According to DFT (r2SCAN), an In atom (neighbours O at 2.04, 2.07, 2.12, 2.14 and 2.20 Å; nearest metal Ga at 3.15 Å; 3.76 Å from the defect) at an O vacancy holding one H (charge 0; as H on metal; the missing O was bonded to 1 In, 2 Ga and 1 Zn; nearest metals Ga at 1.8 Å, Zn at 2.1 Å, In at 2.3 Å, Ga at 2.4 Å and In at 3.3 Å) in amorphous InGaZnO4 (remark: a learned potential made the glass; it may ionize in a larger cell; this form is never the stable one in HSE06) has a local s spin magnetization inside the PAW sphere of 0.004 electrons, a np↑ − np↓ within the atomic PAW sphere of 0.002 electrons and a d-orbital spin population in the atom's PAW sphere of 0.000 electrons. According to DFT (r2SCAN), an O atom (neighbours Ga at 1.90 Å (which has 3 O), In at 2.16 Å (6 O), In at 2.20 Å (5 O); 4.43 Å from the defect) at an O vacancy holding one H (charge 0; as H on metal; the missing O was bonded to 1 In and 2 Ga; nearest metals Ga at 1.8 Å, In at 2.1 Å, Ga at 2.8 Å, In at 3.5 Å and Ga at 3.7 Å) in amorphous In-Ga mixed oxide with a molar In-to-Ga ratio of 1:1 (remark: a learned potential made the glass; it may ionize in a larger cell; this form is never the stable one in HSE06) has a local s spin magnetization inside the PAW sphere of 0.007 electrons and a np↑ − np↓ within the atomic PAW sphere of 0.057 electrons. According to HSE06 on r2SCAN geometries, a Zn atom (neighbours O at 1.94, 1.95 and 2.00 Å; nearest metal Zn at 2.51 Å; 2.19 Å from the defect) at an O vacancy holding one H (charge 0; as H on metal; the missing O was bonded to 5 Zn; nearest metals Zn at 2.0 Å, Zn at 2.2 Å, Zn at 2.2 Å, Zn at 2.4 Å and Zn at 2.5 Å) in amorphous Ga-Zn mixed oxide with a molar Ga-to-Zn ratio of 1:5 (remark: a learned potential made the glass; it may ionize in a larger cell; this form is never the stable one in HSE06) has a local s spin magnetization inside the PAW sphere of 0.055 electrons, a np↑ − np↓ within the atomic PAW sphere of 0.045 electrons and a d-orbital spin population in the atom's PAW sphere of 0.018 electrons. According to LAK on r2SCAN geometries, an H atom (neighbours Ga at 1.58 Å (which has 3 O), Ga at 1.77 Å (4 O); nearest O at 2.30 and 2.46 Å) at an O vacancy with two H 3.8 and 4.0 Å away (charge +1; as unbonded H and H on metal; the missing O was bonded to 3 Ga; the metals nearest to the vacant site are Ga at 1.7 Å, Ga at 2.1 Å, Ga at 2.5 Å, Ga at 3.0 Å and Ga at 3.4 Å) in amorphous Ga-Zn oxide (Ga:Zn = 5:1) (remark: a learned potential made the glass; this form is never the stable one in HSE06) has a local s spin magnetization inside the PAW sphere of 0.001 electrons.